DFT results

crystal  symmetry  experiment  theory  result
orthorhombic SrCdGeSe4  Ama2, no. 40  -  r2SCAN meta-GGA  enthalpy of formation -1.06 eV atom⁻¹
tetragonal Ag4ZrS4  I-42m, no. 121  -  r2SCAN, on the structure from HSEsol  electronic contribution to the dielectric constant (r2SCAN) 6.38
orthorhombic Fr4Pd2Br5Cl3  Pmm2, no. 25  -  r2SCAN+rVV10  enthalpy of formation -1.44 eV atom⁻¹
rhombohedral NaH3F4  R-3, no. 148  -  HSE06 hybrid DFT  calculated smallest direct gap 10.01 eV
tetragonal silver gallium oxide  I-42d, no. 122  -  HSE06 hybrid DFT  enthalpy of formation -1.24 eV atom⁻¹
orthorhombic RbPdCrF6  Amm2, no. 38  -  r2SCAN+U  mass density 4.13 g/cm3
monoclinic CaLa2NiO6  P21/c, no. 14  -  r2SCAN+U  net spin moment 0.00 μB per atom
orthorhombic TaIrGe  Pnma, no. 62  -  DFT (PBE)  net spin moment 0.00 μB per atom
hexagonal SmAgPb  P63mc, no. 186  -  DFT (PBE)  enthalpy of formation -0.45 eV atom⁻¹
tetragonal CsAg2Sb2  P4/mmm, no. 123  -  r2SCAN meta-GGA  mass density 6.21 g/cm3; energy relative to the most stable decomposition products 43 meV/atom; cohesive energy E_c 2.54 eV atom⁻¹; N(E_F) 0.24 per eV per atom
Hg2CoPt3Se6  P-3m1  -  r2SCAN meta-GGA  cell volume per atom 20.7 Å3/atom
calcium carbide-III  C2/m, no. 12  -  HSE06 hybrid DFT  calculated E_g 3.59 eV
tetragonal U2BC2  I4/mmm, no. 139  -  r2SCAN meta-GGA  enthalpy of formation -0.42 eV atom⁻¹
monoclinic SrHg(CO3)2  P21/c, no. 14  -  DD-r2SCANH with spin-orbit coupling  calculated E_g 6.71 eV
LiNbO3-type magnesium metastannate  -  -  DFT (PBE)  mass density 5.49 g/cm3; energy relative to the most stable decomposition products 7 meV/atom; cohesive energy E_c 4.86 eV atom⁻¹
monoclinic ThO(CN2)  P21/m, no. 11  -  r2SCAN meta-GGA  enthalpy of formation -1.75 eV atom⁻¹
molybdomenite (lead selenite)  -  density 7.12 g/cm³ (molybdomenite, monoclinic, X-ray density)  r2SCAN meta-GGA  mass density 6.94 g/cm3; energy relative to the most stable decomposition products -60 meV/atom; cohesive energy E_c 3.87 eV atom⁻¹
cubic Cs2KRhF6  Fm-3m, no. 225  -  r2SCAN meta-GGA  ε_elec from r2SCAN 2.42
monoclinic CuZnS4  P21/c, no. 14  -  r2SCAN+rVV10  cell volume per atom 16.6 Å3/atom
cubic MgCo3Rh4  Im-3m, no. 229  -  r2SCAN meta-GGA  maximum on-site magnetic moment 2.35 μ_B; magnetisation μ_0M 1.12 T; magnitude of the spin polarization at the Fermi level 73 %; energy advantage of parallel spin alignment over the best alternative arrangement 173 meV per magnetic atom
cubic potassium hexafluorovanadate(V)  Fm-3m, no. 225  -  DFT (PBE)  mass density 1.86 g/cm3; energy relative to the most stable decomposition products -119 meV/atom; cohesive energy E_c 4.52 eV atom⁻¹
orthorhombic KFeSe2  Pna21, no. 33  -  r2SCAN meta-GGA  net spin moment 0.00 μB per atom
Y2C2As  C2/m  -  r2SCAN meta-GGA  enthalpy of formation -0.90 eV atom⁻¹
hexagonal HfNi3B2  P6/mmm, no. 191  -  r2SCAN meta-GGA  cell volume per atom 10.3 Å3/atom